Computed values

HSE gives the intermetallic MnRh6Al5(0 1 0) surface [Cmmm, orthorhombic] (6.3 Å film) a magnetic moment of 0.45 μB per atom.

GGA-PBEsol predicts that a (0 0 1)-oriented surface of EuPtGe (europium platinum germanide) [P213, cubic] (6.5 Å film) (remark: doubtful: the cells may differ in a second way, such as a distortion that only some of them made, so their differences needn't come from the stated change) has a surface energy of 1.23 J/m².

r²SCAN gives Cu substituting for V in zircon-type LuVO4 [I41/amd] (1 in 6) a theoretical widest gap near the Fermi level of 2.342 eV and a theoretical gap between filled and empty levels of 0.349 eV. As measured, undoped LuVO4 (I41/amd) has a band gap of 3.8 eV (single crystal).

PBE0+SOC predicts that a neutral Se_Hg center in ordered Cd0.75Hg0.25Se0.5Te0.5 [Amm2, orthorhombic] (32-atom cell) has a theoretical widest gap near the Fermi level of 1.744 eV and a theoretical gap between filled and empty levels of 1.744 eV.

GGA-PBEsol gives La2TeH4 [R-3m] an elastic constant C13 of 30.91 GPa, an elastic constant C33 of 129.1 GPa, an elastic constant C44 of 30.76 GPa and a Poisson's ratio (Hill average) of 0.250.

HSE gives Lu3Te2SeH3 [R32] a volume of 17.5 Å³ per atom.

rVV10 gives a Zn_In center (site 5 of 5) in ordered In0.625Ga0.375Se [P3m1, trigonal] (1 in 15) a substitution energy of 0.39 eV.

rVV10 gives a 2D slab of Hf3S5Te [P31m, trigonal] (4 layers) a hole mass (harmonic mean over directions) of 0.271 m_e.

HSE gives a Si_N center (site 1 of 3) in Mg3CrN4 (magnesium chromium nitride) [Pmn21, orthorhombic] (6.25% Si) (remark: doubtful) a theoretical widest gap near the Fermi level of 1.098 eV.

GGA-PBEsol predicts that a neutral V_Ta center (next to 12 Fe, 3 Ga and 1 Nb) in intermetallic Ta2NbFe8Ga [P3m1, trigonal] (36-atom cell) (remark: doubtful) has a mean outward shift of the defect site's first shell of neighbours of -0.044 Å and a largest shift of a host atom of 0.304 Å.

r²SCAN gives CsRbPdSe2 [C2/m] (remark: doubtful) a hole mass (harmonic mean over directions) of 1.357 m_e.

HSE gives the (010) surface of Ag2MnCr2S6 [C2/m] (5.1 Å film) a magnetic moment of 0.82 μB per atom.